compound; space group; case; functional; remark; result; expt.
LaAuGa2; Cmcm; -; vdW-DF2; -; electronic DOS in a window of about ±0.4 eV centered on the Fermi energy 0.537 states/eV per atom; -
CrAl3; -; film with its surfaces parallel to the (0001) planes, slab thickness of about 9 Å; DFT (PBEsol); -; magnetic moment per atom 0.43 μ_B/atom; -
(100) ScIrGa surface; Pnma; slab thickness = 6.3 Å; optB86b-vdW; -; electronic DOS in a window of about ±0.2 eV centered on the Fermi energy 0.642 states/eV per atom; -
Fe4PtNi3; P4/mmm; neutral Ni antisite on the Fe site (Ni(Fe)), supercell of 32 atoms; r2SCAN meta-GGA; -; "average displacement of first-nearest-neighbor atoms away from the defect site -0.021 Å; maximum atomic displacement in the host lattice 0.027 Å"; -
MoIrCo3Ni3; P-4m2; neutral Ir antisite on the Ni site (Ir(Ni)) (next to 4 Co, 4 Ir and 4 Ni), 32-atom supercell, referenced to the pure elements; DFT (PBEsol); -; formation energy -0.01 eV; -
(11-20) FeCoPtNi surface; R3m; slab thickness = 5.2 Å; HSE06 hybrid DFT; -; calculated bandgap 0.00 eV; -
InGa6AlP8; P1; neutral missing Ga atom (v(Ga)) (site 2 of 6), 32-atom supercell, referenced to the pure elements; vdW-DF-cx; doubtful: it includes the strain energy of another functional's geometry; formation energy 2.74 eV; -
(010) La2AgSi2 surface; C2/m; slab thickness = 8.9 Å; r2SCAN meta-GGA; -; electronic DOS in a window of about ±0.2 eV centered on the Fermi energy 0.764 states/eV per atom; -
RuRh4Pt4; I4/mmm; -; r2SCAN meta-GGA; -; average volume per atom 14.4 A^3/atom; -
K2TaSnO6; Fm-3m; Sb at the Sn position (Sb(Sn)), sublattice concentration 1/4; DFT-LDA; -; electronic DOS in a window of about ±0.4 eV centered on the Fermi energy 0.417 states/eV per atom; -
Zr2Te; C2/m; neutral Zr antisite on the Te site (Zr(Te)) (site 2 of 2), supercell of 36 atoms; HSEsol; -; electronic DOS in a window of about ±0.4 eV centered on the Fermi energy 0.597 states/eV per atom; -
(100) Hf2CrSi2 surface; P4/mbm; slab thickness = 16.0 Å; DFT-LDA; -; work function 3.78 eV; -
(100) BaPt2GeBi surface; P21/m; slab thickness = 9.5 Å; r2SCAN meta-GGA; -; work function 3.44 eV; -
TaNbMnB4; Imm2; Sn at the Ta position (Sn(Ta)), sublattice concentration 1/5; r2SCAN meta-GGA; -; "electronic DOS in a window of about ±0.4 eV centered on the Fermi energy 0.250 states/eV per atom; spin polarization near EF -4.30 %; total spin magnetic moment of the cell 12.59 μB; maximum site-projected spin moment 2.783 μB"; -
SnGeS2Se2; P222; -; mBJ; -; calculated bandgap 2.07 eV; -
(001) VPd surface; P4/nmm; slab thickness = 17.8 Å; BEEF-vdW; -; work function 5.01 eV; -
La2RhPdGe4; Amm2; -; HISS; -; calculated bandgap 0.00 eV; -
SrCa2ZnN; P4/mmm; neutral N interstitial (N(i)), 30-atom supercell, referenced to the pure elements; DFT (PBEsol); -; formation energy -1.35 eV; -
Au3Cu13; Amm2; Ga at the Au position (Ga(Au)) (next to 2 Au and 10 Cu), sublattice concentration 1/6; HSE06 hybrid DFT; doubtful: it includes the strain energy of another functional's geometry; substitution energy E_sub -0.41 eV; -
Fe2IrAl3; P4/mmm; -; r2SCAN meta-GGA; -; magnetic moment per atom 0.21 μ_B/atom; -
SrPbZn2O2S2; P3m1; -; DFT-LDA; -; harmonic mean of the directional hole effective masses 1.245 m₀; -
Zr2PdAl3; P63/mmc; Au substituting for Pd, 1 in 6; HISS; -; electronic DOS in a window of about ±0.4 eV centered on the Fermi energy 0.606 states/eV per atom; -
YCuSe2; P21/c; Hf substituting for Y, 1 in 8; r2SCAN+SOC; doubtful: it includes the strain energy of another functional's geometry; substitution energy E_sub 3.02 eV; -
CdHg4Te5; Imm2; -; HSE06 hybrid DFT; -; calculated bandgap 0.18 eV; Hg0.8Cd0.2Te (alloy, F-43m): band gap = 0.16 eV (298 K, optical absorption)